cesium lithium beryllium chloride (CsLiBe2Cl6) [P1, #1] | r²SCAN+rVV10 | atomic volume: 23 A^3/atom